{"compound": "bare Cu2O(111)", "system": "ordered monolayer of the carboxylic acid C3H6O2 (R-COOH → RCOO* + H*, R = ethyl, H* on a surface anion), 4.84 molecules per nm², 3 per cell", "method": "optB88-vdW on rev-vdW-DF2 geometries", "remark": "not checked against measurements; a non-stoichiometric surface may be more stable; not every molecule is bonded to the surface; protons moved, so the layer isn't quite the equation's product; includes a rearrangement of the surface", "ΔE_rxn per molecule (vs uncoated surface + gas, negative if favourable) [eV]": -1.59}
{"compound": "the aqueous cleavage of the Zn-O bond of Zn(OH)(H2O)2-OSn(OH)3 (a cluster model of an oxide of In, Ga, Zn or Sn, such as IGZO or ITO) by HF with H3O⁺", "system": "3 further explicit waters, etchant at 1 mol/L, its parts already together, a path on which the metal first binds the new group", "method": "r2SCAN-D4/SMD//B3LYP-D4", "remark": "this method missed its lab check; the metal has fewer neighbors than in many solids, so may react far more easily than its film; the metal may hold too few waters; ωB97M-V's barriers on metals are below measured ones; forms with a further bridge, which can be much lower, were left out", "Gibbs free energy of activation ΔG‡ at 25 °C for the greatest climb from the reactants or any previously reached minimum [kJ mol⁻¹]": 23.8, "log10(k_Eyring/s⁻¹) per bond at 25 °C with 1 mol/L pre-associated etchant": 8.6}
{"compound": "cleavage of the Si–O bond in Si(OH)2F-OH by aqueous H3PO4", "system": "3 further explicit waters, etchant at 1 mol/L, associative path", "method": "r2SCAN-D4/SMD//B3LYP-D4", "remark": "this method missed its lab check", "Gibbs free energy of activation ΔG‡ at 25 °C for the greatest climb from the reactants or any previously reached minimum [kJ mol⁻¹]": 37.5, "log10 k (Eyring, per bond, k in s⁻¹, 25 °C, 1 M etchant)": 6.2}
{"compound": "V_O–2H complex near the interface of a-HfO2 on a-InGa3Zn2O8", "system": "5.8 Å into the amorphous HfO2 from interface 1", "method": "HSE06", "remark": "one site in one model; one charge is only metastable; the passivant doesn't stay bonded at the defect; this method missed its lab check", "(+4/+3) charge transition level above the a-InGa3Zn2O8 VBM [eV]": 4.83, "(+4/+2) charge transition level above the a-InGa3Zn2O8 VBM [eV]": 3.18}
{"compound": "the aqueous conversion of [NbOF3(H2O)2] (distorted octahedral, singlet) to [NbOF3(H2O)] (square pyramidal, singlet)", "system": "balanced by liquid water", "method": "r2SCAN-D4/SMD//B3LYP-D4 with no outer waters", "remark": "not checked against measurements", "standard free energy change ΔG° at 25 °C [kJ mol⁻¹]": 20.2}
{"compound": "clean (0001) surface of ruthenium", "system": "band of the bend of NH bonded to N and two Ru (the lower in wavenumber of 2 such; one mode per cell) at the reacting site after the step N2H4 → NHNH2* + H* (N2H4 dissociates at a bond to H), 1.0 nm² cell", "method": "rev-vdW-DF2", "remark": "such values missed their lab check in r2SCAN+rVV10; the product may have lower forms", "harm. freq. [1/cm]": 685}
{"compound": "InGaZnO4", "space_group": "P2/m", "system": "Mn on Ga's site, Ga and Zn ordered in rows, charge +2, spin 1, about Cs symmetry, nucleus: Ga with 5 O at 1.85 to 2.09 Å, 3.35 Å from the atom with the most spin, mean of 2 alike", "method": "PBEsol on HSE06 geometries", "⁶⁹Ga quadrupole coupling constant [MHz]": 29.6, "Voronoi spin population of the atom [electrons]": 0.001}
{"compound": "gaseous RhCp(chd)", "system": "name: (1,3-cyclohexadiene)(cyclopentadienyl)rhodium", "method": "ωB97M-V//ωB97X-D3(BJ)", "C 2p character of the orbital vacated on vertical ionization [%]": 61, "Rh 4d character of the orbital vacated on vertical ionization [%]": 31, "root-mean-square radius of the orbital emptied on vertical ionisation [Å]": 2.1}
{"compound": "gaseous Pt(MeCp)(CH3)3", "system": "10 Pa in 100 Pa of N2", "method": "unimolecular rate theory on ωB97M-V//PBE0-D3(BJ)", "remark": "this method missed its lab check on main-group rates; faster routes may be missing", "log10 of the upper limit to the total single-step unimolecular decomposition rate in s⁻¹ at 100 °C": -11.4, "log10 of the upper limit to the total single-step unimolecular decomposition rate in s⁻¹ at 200 °C": -5.0, "log10 of the upper limit to the total single-step unimolecular decomposition rate in s⁻¹ at 300 °C": -0.8, "log10 of the upper limit to the total single-step unimolecular decomposition rate in s⁻¹ at 400 °C": 2.1, "minimum possible temperature for the overall single-step unimolecular decomposition rate to reach 0.01 s⁻¹ [°C]": 265}
{"compound": "V3B4 (vanadium boride)", "space_group": "Immm", "method": "RPBE + Boltzmann transport", "remark": "the same calculation in r2SCAN missed its lab check", "λ_a at 295 K, electron mean free path from (ρλ)_a/ρ_ph,a [nm]": 8.87, "electron mean free path in the b direction at 295 K, as the ρλ product over the electron-phonon resistivity [nm]": 8.50, "electron mean free path λ along c at 295 K, from the ρλ product and the phonon-limited resistivity [nm]": 9.23, "current-weighted average electronic mean free path in the a direction at 295 K [nm]": 9.44, "b-axis electron mean free path at 295 K (current-weighted average) [nm]": 9.18, "current-weighted electron mean free path along the c axis at 295 K [nm]": 9.90}
{"compound": "isolated neutral Cl–Zn atom pair", "system": "lowest electronic state found, spin-unrestricted", "method": "scalar-relativistic Hartree-Fock", "remark": "unlike r2SCAN's", "number of excess majority-spin electrons at a distance of 0.35 Å": 3}
{"compound": "Al–Me-amd bond scission in Al(Me-amd)(C2H5)2* to Al(C2H5)2* + Me-amd* on the Al/Rh-terminated RhAl(110) slab", "system": "Me-amd: N,N'-dimethylacetamidinate", "method": "rev-vdW-DF2", "remark": "this method puts whole depositions too far uphill", "reaction energy E_rxn, non-interacting separate adsorbates [eV]": 0.08}
{"compound": "splitting of chemisorbed CH3O into adsorbed CH3 and an oxygen adatom on Al-terminated RuAl(100)", "method": "rev-vdW-DF2", "remark": "this method missed its lab check", "activation energy from the adsorbed reactant [eV]": 1.75}
{"compound": "a free-standing (011) film of 8 cation layers cut from monoclinic (P21/c) ZrO2", "system": "with 2 H2O taken up on each face per 38 Å² cell", "method": "r2SCAN+rVV10", "remark": "not checked against measurements; sensitive to the arrangement of H; the k-mesh can miss a band edge", "electron affinity (EA) based on the bulk conduction band edge, averaged over the top and bottom surfaces [eV]": 2.58}
{"compound": "N2 adsorbed on Si-terminated TiSi(210) (axes b < c < a)", "method": "rev-vdW-DF2", "remark": "this method missed its lab check on binding energies", "Gibbs free energy change on adsorption (harmonic) at 200 °C and 10 Pa [eV]": 0.38, "Gibbs free energy change on adsorption (harmonic) at 300 °C and 10 Pa [eV]": 0.60, "Gibbs free energy change on adsorption (harmonic) at 400 °C and 10 Pa [eV]": 0.81}
{"compound": "the aqueous cleavage of the Si-N bond of Si(NH2)3-NH2 (a cluster model of silicon nitride) by two HF", "system": "3 further explicit waters, etchant at 1 mol/L, its parts already together, associative path", "method": "LC-ωPBE-D3(BJ)/SMD//B3LYP-D4", "remark": "this method missed its lab check; the change with temperature is unreliable; ωB97M-V's Si-N barriers are far below those from measured etch rates", "log10(k_Eyring/s⁻¹) per bond at 80 °C with 1 mol/L pre-associated etchant": 6.1}